When hole transport in beta-VNaO₃ is calculated with r2SCAN with spin–orbit coupling (remark: The holes are so heavy that they may hop rather than move in bands, which the calculation assumes), the Seebeck coefficient (1e+18 cm⁻³ doping, 300 K) is 835 μV/K, the Seebeck coefficient (1e+19 cm⁻³ doping, 300 K) is 637 μV/K, the Seebeck coefficient (1e+20 cm⁻³ doping, 300 K) is 439 μV/K and the Seebeck coefficient (1e+21 cm⁻³ doping, 300 K) is 246 μV/K.

We ran HSE06 with spin–orbit coupling on hole transport in trigonal intermetallic BaMg₂Bi₂ (P-3m1) and found that its maximum S²σ/τ at room temperature is 3.7 ×10¹⁰ W/(m K² s), its maximum S²σ/τ at 600 K is 11 ×10¹⁰ W/(m K² s) and its maximum S²σ/τ at 900 K is 21 ×10¹⁰ W/(m K² s).

We ran r2SCAN with spin–orbit coupling on electrons in Sr2Sn(Se4)(OH)6·6H2O (P-1) (remark: The undoped crystal's own electrons and holes change the coefficient by 10 μV/K or more up to 10¹⁹ per cm³ at 900 K, and the second set's often at heavier doping and lower temperature too. Those values hang on the gap, and on giving electrons and holes the same relaxation time. r2SCAN usually makes a gap too narrow. HSE06 gives these bands a gap of 1.45 eV) and found that its Seebeck coefficient (1e+18 cm⁻³ doping, 900 K) is -430 μV/K, its Seebeck coefficient (1e+19 cm⁻³ doping, 900 K) is -415 μV/K, its Seebeck coefficient (1e+20 cm⁻³ doping, 900 K) is -229 μV/K and its Seebeck coefficient (1e+21 cm⁻³ doping, 900 K) is -48 μV/K.

We ran r2SCAN on monoclinic bismuth scandium sulfide BiSc₃S₆ (P2₁/m) and found that its F_vib including zero-point energy at 50 K is 38 meV atom⁻¹, its F_vib including zero-point energy at 100 K is 35 meV atom⁻¹, its F_vib including zero-point energy at 200 K is 19 meV atom⁻¹, its F_vib including zero-point energy at 298 K is -7 meV atom⁻¹, its F_vib including zero-point energy at 600 K is -127 meV atom⁻¹ and its F_vib including zero-point energy at 1000 K is -346 meV atom⁻¹.